Simulation summary

Task: estimate the r2SCAN result for GeSiO3 (space group R-3).
Answer: min. optical phonon freq. at Γ (imag. as negative) 156.6 cm-1